{"compound": "silicon (100) (clean p(2×2) buckled-dimer starting surface, added chlorine coverage 13.5 nm⁻²)", "system": "one impact of a neutral 25 eV Ar atom, incidence along the surface normal, lateral distance 1.76 Å to the Cl atom 2.7 Å below the top and 1.50 Å to the Si atom 7.7 Å below the top, slab temperature 0 K", "method": "r2SCAN molecular dynamics", "remark": "one trajectory, not a mean", "greatest depth of the Ar (below the host's highest atom, negative above it) [Å]": 7.22, "closest approach of the projectile to any Cl atom [Å]": 2.03, "closest approach of the projectile to any Si atom [Å]": 1.91, "greatest recoil energy of any of the slab's Si atoms [eV]": 3.04, "greatest recoil energy of any of the slab's Cl atoms [eV]": 1.71}
{"compound": "β polymorph of Si₃N₄ with 6.0 NH₂ and 6.0 NH per nm² on its (0001) facet", "system": "one impact of a neutral 25 eV Ar atom, incident along the normal, aimed at a point 0.1 Å from the highest Si atom, on a line that passes 0.52 Å from H 0.9 Å above the top and 0.98 Å from N at the top, slab at 0 K", "method": "r2SCAN molecular dynamics", "remark": "one trajectory, not a mean", "greatest depth of the Ar (below the host's highest atom, negative above it) [Å]": 0.12, "closest approach of the projectile to any H atom [Å]": 1.41, "closest approach of the projectile to any N atom [Å]": 1.98, "closest approach of the projectile to any Si atom [Å]": 1.88, "greatest recoil energy of any of the slab's Si atoms [eV]": 1.28, "greatest recoil energy of any of the slab's N atoms [eV]": 4.52}
{"compound": "α-quartz SiO₂(0001) with 9.7 geminal silanols per nm², Cl-substituted at 9.7 OH sites per nm²", "system": "one impact of a neutral 50 eV Ar atom, 0° incidence (along the normal), aimed 0.1 Å from the top Si atom, passing an Cl 1.5 Å above the top at 1.31 Å and an Si at the top at 0.10 Å, slab temperature 0 K", "method": "r2SCAN molecular dynamics", "remark": "one trajectory, not a mean", "greatest depth of the Ar (below the host's highest atom, negative above it) [Å]": -0.97, "closest approach of the projectile to any Cl atom [Å]": 1.73, "closest approach of the projectile to any O atom [Å]": 1.95, "closest approach of the projectile to any Si atom [Å]": 1.58, "greatest recoil energy of any of the slab's Si atoms [eV]": 3.73, "greatest recoil energy of any of the slab's O atoms [eV]": 3.45}
{"compound": "clean MgO(100) surface", "system": "one impact of a neutral 25 eV Ar atom, incident along the normal, aimed at a point 0.1 Å from the middle of the widest gap between the top atoms, on a line that passes 1.40 Å from O at the top and 1.45 Å from Mg at the top, slab at 0 K", "method": "r2SCAN molecular dynamics", "remark": "one trajectory, not a mean", "greatest depth of the Ar (below the host's highest atom, negative above it) [Å]": 0.04, "closest approach of the projectile to any Mg atom [Å]": 1.80, "closest approach of the projectile to any O atom [Å]": 1.89}
{"compound": "fluorinated monoclinic HfO₂(1̄11) with 18.3 F per nm², after 4.6 exchanges per nm² of O for 2 F", "system": "one impact of a neutral 50 eV Ar atom, incidence along the surface normal, lateral distance 0.85 Å to the F atom 2.1 Å below the top and 1.61 Å to the Hf atom 2.9 Å below the top, slab temperature 0 K", "method": "r2SCAN molecular dynamics", "remark": "one trajectory, not a mean", "greatest depth of the Ar (below the host's highest atom, negative above it) [Å]": 3.35, "closest approach of the projectile to any F atom [Å]": 1.49, "closest approach of the projectile to any Hf atom [Å]": 1.96, "closest approach of the projectile to any O atom [Å]": 2.37, "greatest recoil energy of any of the slab's O atoms [eV]": 4.69, "greatest recoil energy of any of the slab's Hf atoms [eV]": 1.33}